compound & functional & remark & energy barrier for the surface reaction from the adsorbed initial state [eV] \\
\hline
the reaction OH* → H* + O* on Ru(0001) & rev-vdW-DF2 & this method missed its lab check & 0.91 \\
H-transfer step from adsorbed CH₃NHC to the Mo(110) surface, CH₃NHC* → CH₃NC* + H* & r²SCAN+rVV10//rev-vdW-DF2 & the same calculation in rev-vdW-DF2 missed its lab check & 1.04 \\